According to r2SCAN meta-GGA, the (110) cubic Mn2IrAl surface (space group F-43m) (4.1 Å thin film) has a density of states within about 0.2 eV of the Fermi energy of 0.544 states/eV per atom, a spin polarisation of the electronic states near the Fermi level of -10.25 % and a highest spin moment of any atom of 4.204 μB.